Simulation summary

[r²SCAN+rVV10] a-SiO2 with an OH site density of 4.1 sites/nm², H2 adsorbed on a full inhibitor layer of benzotriazole (bound by benzotriazole + OH* → C6H4N3* + H2O; 2.1 per nm²), simulation cell cross-section 1.45 nm² (remark: one patch of a glass that a learned potential made; the slab has a lower form): d(H_ads–O_surf), shortest = 2.86 Å, net Bader charge on the adsorbed molecule = 0.00 e